Simulation summary

A neutral Ag-on-Cu antisite defect (Ag(Cu)) in tetragonal AgCu₂Ni₃Sn₂ (P4̄m2) (relative to the pure elements, supercell of 32 atoms) was studied in r²SCAN+rVV10, where its ΔEf equals 0.4 eV. Within DFT-PBEsol, a neutral vanadium-on-W antisite defect (8-fold site) in rhombohedral Ti₂V₂W₃ (R3̄m) (relative to the pure elements, supercell of 28 atoms) is found to have a ΔEf of 0.3 eV.